{"compound": "MoTeS/W0.25Mo0.75Te2 bilayer", "method": "HSE06 with r2SCAN's spin-orbit shift", "computed E_g(W0.25Mo0.75Te2) [eV]": 1.33, "computed E_g(MoTeS) [eV]": 1.49}
{"compound": "MgCl2/GaS bilayer", "method": "HSE06 with r2SCAN's spin-orbit shift", "computed E_g(GaS) [eV]": 3.30, "computed E_g(MgCl2) [eV]": 7.44}